Within PW6B95-D3(BJ)//ωB97X-D3(BJ), the gas-phase reaction Si(CH3)2(N(CH3)2)2 + B(OH)(OSiH3)2 → Si(CH3)2(N(CH3)2)(OB(OSiH3)2) + HN(CH3)2 (second reactant: a molecular model of boron's hydroxyl; surface modeled: silica) (remark: not checked against measurements; part of the path wasn't followed, so the barrier may be higher) is found to have an activation enthalpy at 298 K relative to the separated reactants on the singlet surface of 41.8 kJ mol⁻¹.